| compound | space group | method | compression modulus [GPa] |
|---|---|---|---|
| Al<sub>3</sub>Sc<sub>2</sub>Zn | P6<sub>3</sub>/mmc, No. 194 | HSE06 | 89 |
| Ge<sub>3</sub>N<sub>8</sub>Si<sub>3</sub> | R-3m, No. 166 | MACE-MPA-0 (machine-learned potential) | 247 |